compound	symmetry	case	method	result
VNbSc2Si4	Pm	1 + 1 superlattice	PBE	average distance from V to its 7 nearest neighbors 2.625 angstrom; average distance from Nb to its 7 nearest neighbors 2.651 angstrom
AlVScAs	Pm	-	PBEsol	average distance from V to its 7 nearest neighbors 2.706 angstrom